DFT results

crystal & symmetry & case & functional & remark & result & expt. \\
\hline
monoclinic In2GeSe4 & C2/m & - & HSE06+D3 & - & formation energy -0.49 eV per atom & - \\
monoclinic Bi3Y12SbO28 & C2/m & (100)-oriented surface & r2SCAN & - & surface energy 1.10 J/m² & - \\
ZnAs2 & I4122 & elements: metals & r2SCAN+rVV10 & - & energy of the cheapest swap of two unlike atoms 2.62 eV & - \\
MgAl2SiN4 & Pmn21 & (010) surface & the study of adsorption in HSE06+D4 (starting from r2SCAN+rVV10's structures) & - & adsorption energy of O by HSE06+D4 1.52 eV; adsorption energy of S by HSE06+D4 -0.73 eV; adsorption energy of O less that of S by HSE06+D4 2.242 eV & - \\
orthorhombic Y4NiRh3 intermetallic & Pmmm & - & r2SCAN & 39% if the elements aren't told apart & share of the equilibrium shape on its main form of face 20 % & - \\
rhombohedral cesium cadmium nitrite & R3 & - & the study of doping limits (r2SCAN+rVV10, against HSE06's band edges) & - & n-type doping limit below the conduction-band bottom 1.58 eV & - \\
tetragonal Zr4TaAl3 intermetallic & I4/mcm & (101)-oriented surface & PBEsol & - & work function 3.86 eV & - \\
V2Os3Al & P4/mmm & - & r2SCAN & - & volume 13.5 Å³ per atom & - \\
Cu2CdGeTe2S2 & C2 & - & the study of doping limits (r2SCAN, against HSE06's band edges) & - & n-type doping limit below the conduction-band bottom 0.41 eV; p-type doping limit above the valence-band top 0.00 eV & - \\
orthorhombic hafnium platinum silicide (HfPtSi) & Pnma & (101)-oriented surface & r2SCAN & - & surface energy 2.29 J/m² & - \\
rock-salt InN & Fm-3m & - & HSE06 & - & theoretical band gap 1.04 eV & InN (P63mc): band gap 0.67 eV \\
Cs2MgFe(CN)6 & Fm-3m & - & r2SCAN+rVV10, without spin-orbit coupling, at 300 K & - & density-of-states mass of the electrons 6.21 mₑ; density-of-states mass of the holes 12.68 mₑ & - \\
monoclinic titanium niobium telluride (TiNb2Te6) & C2/m & - & r2SCAN+D4 & the magnetic order is undecided & magnetic moment 0.15 μB per atom & - \\
rhombohedral lanthanum palladium boride (La2Pd6B) & R-3m & - & r2SCAN & - & shear modulus 30 GPa; Young's modulus 83 GPa & - \\
orthorhombic YPS & Pnma & (001)-oriented surface & RPBE & - & adsorption energy of H by RPBE 0.75 eV & - \\
covellite copper monosulfide & - & treated as non-magnetic & r2SCAN & - & theoretical band gap 0.00 eV & - \\